Simulation summary

r2SCAN+U gives triclinic CoWO4·H2O (P-1, no. 2) a mass per unit volume of 5.06 g/cm³ and an E$_{hull}$ (compound itself excluded from the hull) of 40 meV atom⁻¹.
AFQMC on cohesion (with the RPA's size correction) predicts that KH (Fm-3m) has an auxiliary-field QMC cohesive energy E$_{coh}$ of 1.89 eV atom⁻¹ and a relative correlation contribution to the cohesive energy of 31 %. When it is measured, the cohesive energy is 1.89 eV per atom.
DFT-PBE gives MnSe (R3m) a total magnetic moment per atom of 0.80 Bohr magnetons per atom.
PBE+U gives manganese(III) oxyhydroxide (P1) an enthalpy of formation of -1.66 eV atom⁻¹. When MnO(OH) (monoclinic, P21/c) is measured, the formation enthalpy is -577 kJ/mol (298 K).